Computed values

formula, symmetry, case, method, Se nearest-neighbour distance at the dislocation core (q = +1) [angstrom], Löwdin charge on Se at the dislocation core in charge state +1 [e], separation between the most favourable binding site and the centre of the dislocation core in charge state +1 [angstrom], "percentage excess in Voronoi volume, in the pristine core, at its preferred site in charge state +1 [%]"
GaN, "P63mc, #186", "selenium on the nitrogen site at the undissociated basal-plane screw dislocation, Burgers vector 1/3⟨11-20⟩, line along ⟨11-20⟩, core structure: shuffle set, in the middle of a six-membered ring, one defect per 12.7 Å of line", DFT-r2SCAN, 2.37, -0.02, 1.4, 3.2